## Au₂Nb₂SeS₅ (space group Cm)
LAK results
mean density of states in a window of roughly ±0.2 eV centred on E_F: 0.027 states/eV per atom

## AgCuS6 (space group C2/m)
LDA results
remark: doubtful: it includes the strain energy of another functional's geometry
ΔE_f: -0.18 eV per atom